Calculated properties

Ga3AlN4 (Cm), (11-1) surface, ending in Ga2N2 over GaAlN2 and, on the other side, ending in GaAlN2 over Ga2N2 by r2SCAN meta-GGA => mean surface energy 1.99 J/m², filled surface states above valence top 0.15 eV, empty surface states below conduction bottom 0.37 eV, mean tensile surface stress averaged over directions -1.5 N/m
Hf2NiRuSb2 (I-42d), (101) surface, ending in half a plane of HfSb over Ru, HfSb and Ni, from the bulk band edges by HSE06 hybrid DFT => ionization energy 4.18 eV
Co-Sn compound Co5Sn7 (I4mm, No. 107), (100)-oriented surface, terminated by 2 Sn over Co by r2SCAN meta-GGA => work function 4.39 eV
(0001)-oriented Sn3Te2Se surface (P-3m1, No. 164), terminated by a half layer of Se over Sn by r²SCAN+rVV10 => surface energy 0.41 J/m2